Simulation summary

amorphous In-Ga-Zn oxide (In:Ga:Zn = 3:1:1), O atom (bonded to 3 In; to 4 In without the defect; 2.84 Å from the defect) at an O vacancy with one H 3.9 Å away (charge +1; as H on metal; the missing O was bonded to 1 In and 3 Zn; the metals nearest to the vacant site are Zn at 2.0 Å, Zn at 2.1 Å, Zn at 2.4 Å, In at 2.5 Å and In at 3.0 Å) by LAK on r2SCAN geometries (remark: such values missed their lab check; a learned potential made the glass) → ¹⁷O quadrupole coupling constant (C_Q) 4.08 MHz